a free-standing (110) film of 3 cation layers cut from cubic (fluorite, Fm-3m) CeO2, bare
functional: r2SCAN+rVV10
remark: not checked against measurements
average bond distance in metal layer 1 counting inward from the surface (mean of top and bottom): 2.283 Å
average bond distance in metal layer 2 counting inward from the surface (mean of top and bottom): 2.361 Å

an isolated pair of neutral Ca and Cs atoms, lowest electronic state found, spin-unrestricted
functional: scalar-relativistic CCSD(T)
remark: unlike r2SCAN's
N↑ − N↓ at 1 Å separation: 1

individual Fe atom on substrate-free graphene with an isolated C monovacancy, relaxed adsorbed position, 71 atoms per periodic cell of the sheet
functional: r2SCAN+rVV10
Φ (atom side): 4.05 eV

amorphous In-Zn-O with In:Zn = 1:2, O atom (bonded to 1 In and 3 Zn; 2.64 Å from the defect) (the higher in coupling of 2 such) at an O vacancy holding one H (charge -1; as H on metal; the missing O was bonded to 2 In and 2 Zn; nearest metals Zn at 1.9 Å, Zn at 2.0 Å, In at 2.2 Å, In at 2.4 Å and Zn at 3.3 Å)
functional: r2SCAN
remark: such values missed their lab check; a learned potential made the glass; it may ionize in a larger cell; metals trap two of the electrons, and in HSE06 such forms are almost never as stable as charge +1
¹⁷O quadrupole coupling constant (C_Q): 2.62 MHz
η (EFG): 0.49

methylated amorphous SiO2 as a model for SiOCH, with 2.8 Si–CH3 nm⁻² and 1.4 OH nm⁻², reaction [C4H11O3Si]* + Ru(tmm)(CO)3 → [C4H11O3Si]Ru(tmm)(CO)2* + CO (Ru(tmm)(CO)3 = tricarbonyl(trimethylenemethane)ruthenium) at a full inhibitor layer of butyltrihydroxysilane (bound by Si(nBu)(OH)3 → SiC4H11O3* + H*; 2.8 per nm²), lateral cell area: 1.45 nm²
functional: ωB97M-V//r2SCAN+rVV10
remark: not checked against measurements; one patch of a glass that a learned potential made; the slab may have a lower form
reaction energy from the separated reactants to the adsorbed products: 0.53 eV
E(separated products) − E(separated reactants): 0.67 eV

the reaction SiH* → H* + Si* on Ru(0001) precovered with 11.8 F per nm², 1.02 nm² cell
functional: RPBE//rev-vdW-DF2
remark: an adsorbed state may be short-lived; only an estimate, as no saddle converged
energy barrier for the surface reaction from the adsorbed initial state: 0.89 eV

an interstitial N2 molecule in amorphous InGaZnO4, at a site beside a void where it rests at charge 0 as an N2 molecule, with N bonded to no metal, and N bonded to no metal, Fermi level at the conduction band minimum, against N2 gas
functional: HSE06
remark: a learned potential made the glass; not checked against measurements; without dispersion; one site in one model
charged-state formation energy (q = 0): 1.44 eV

gas-phase dissociation MoH5⁺ (rearranged) → MoH4⁺ (rearranged) + H
functional: ωB97M-V//ωB97X-D3(BJ)
remark: not checked against measurements
dissociation energy D_0: 2.63 eV

amorphous Al2O3 with 7.2 OH per nm², surface Al atom (bonded to 5 O; 1.9 Å below the adsorbate-free surface's top heavy atom) beside intact adsorbed CF2, coverage 0.90 per nm²
functional: HSE06 ΔSCF on r2SCAN+rVV10 geometries
remark: its lab check passed, but had no case like this; one small patch, and a learned potential made the glass; the surface is metastable, as it has a lower form; its calibration, in a metal, may not carry over; at best metastable, as a reacted form is lower; a bond of the surface opens
Al 2p3/2 XPS peak position on a binding-energy scale zeroed at the adsorbate-free surface's vacuum level and calibrated with one measured line: 79.67 eV

Ag at the Σ9 (114)[1-10] symmetric tilt grain boundary in bcc Mo, substituting for Mo, 4.75 solute atoms per nm²
functional: PBEsol + Landauer transport
remark: the same calculation in r2SCAN missed its lab check on pure metals' clean boundaries; may not be converged
segregation-induced change in GB specific resistance: 0.249 fΩ m²
specific resistance: 1.09 fΩ m²
average reflection probability R: 58.0 %
area-normalized Landauer conductance: 0.5328 ×10¹⁵ S/m²

porous carbon-doped oxide (SiCOH) with a methyl-to-silicon ratio of 2:3 (Si27C18O45H54 supercell), one Ne atom, most stable location in one simulation box, center-to-nearest-atom distance in undisturbed glass: 2.98 Å, shortest contact: Ne···H 2.98 Å
functional: r2SCAN+rVV10
remark: not checked against measurements; the glass is a bond-switching model
binding energy of the dissolved species in the host (free gas as zero, negative if bound): -0.10 eV
solution-energy zero-point correction ΔE_ZPE: 0.01 eV

the reaction HfHN* → HfN* + H* on Hf/N-terminated HfN(100)
functional: rev-vdW-DF2
remark: the program warned about an electronic state
Hf-H separation at the saddle point for the dissociating bond: 3.50 Å
abs(ν_imag) at the TS, rigid slab: 238 cm-1
Bader charge on the adsorbate in the transition state (net): -0.97 e
E_ZPE(TS) − E_ZPE(IS): -0.05 eV